DFT results

Q: What does r²SCAN give for TcZnO3 (space group No. 29)?
A: The bulk modulus K is 217 GPa.

Task: estimate the HSEsol result for V3Ti2O10 (space group No. 31) (remark: the magnetic order is undecided).
Answer: highest magnetic moment on any atom 0.78 μ_B, magnetisation μ_0M 0.24 T and energy change from FM to the most stable non-FM ordering -1 meV per magnetic atom

Task: estimate the r²SCAN+rVV10 result for Bi4Pb7Te11Se2 (space group No. 164).
Answer: bulk modulus K 37 GPa

Q: What does r²SCAN give for LiCl (space group No. 186)?
A: The electronic dielectric permittivity ε_el (r2SCAN meta-GGA) is 2.39.
As measured, LiCl (Fm-3m) has an electronic permittivity of 2.7 (table mostly at 300 K).

Q: What does r²SCAN+U give for Ni2La3O7 (space group No. 11)?
A: The formation energy per atom is -2.8 eV/atom.

Task: estimate the r²SCAN+rVV10 result for Ti2HfB6 (space group No. 191).
Answer: formation energy per atom -1.1 eV/atom

Q: What does PBEsol give for Mn3WB4 (space group No. 6)?
A: The phonon contribution to the resistivity at T = 300 K along the best-conducting axis is 24.01 micro-ohm cm, the average current spin polarisation with electron–phonon scattering alone is -39 %, the magnitude of the mean phonon-limited current spin polarization is 39 % and the max. current spin polarization P_max over all directions (e–ph scattering only) is 52 %.

Q: What does strained cells' stresses (r²SCAN) give for SnKSb (space group No. 186) (temperature: 600, bands: hse06, carriers: electrons, doping: 19)?
A: The longitudinal (P-wave) modulus fed into AMSET is 44 GPa.

Task: estimate the r²SCAN result for BaCdSiO4 (space group Ama2).
Answer: minimum principal converse piezoelectric coefficient d with the field along the polar axis -0.4 pC/N, maximum thickness-shear electromechanical coupling coefficient k² 21.1 %, maximum effective transverse piezoelectric coefficient e31,f 1.23 C/m² and (e31,f²/ε)_max 12.3 GPa

Task: estimate the PBEsol result for AlTb2 (space group No. 140) (remark: 4f moments left out).
Answer: magnetic moment per atom 0.0 μB per atom

Task: estimate the r²SCAN+U result for V3Ba2O9 (space group No. 4).
Answer: highest magnetic moment on any atom 0.72 μ_B, magnetisation μ_0M 0.00 T and energy change from FM to the most stable non-FM ordering -2 meV per magnetic atom

Task: estimate the HSE06 result for ZrTeSe2 (space group No. 11).
Answer: theoretical band-gap energy 0.3 eV

Task: estimate the r²SCAN result for PbP2N4 (space group No. 40).
Answer: energy relative to competing phases -105 meV/atom

Q: What does r²SCAN give for a (100)-oriented ordered Mg0.875Zn0.125O surface (space group No. 225)?
A: The surface formation energy is 1.1 J m⁻².

Task: estimate the r²SCAN result for Sc4SbS2 (space group No. 63).
Answer: bulk modulus K 91 GPa

Q: What does r²SCAN give for HfZr2Pd (space group P4mm)?
A: The Fermi speed is 3.93 10⁵ m/s.